First-principles data

[r2SCAN+rVV10] Ba10Ga4O (space group I222), (201) surface: surface energy = 0.38 J m-2
[r2SCAN] (11-22)-oriented BaAlSi surface (space group P-6m2): surface energy = 0.76 J m-2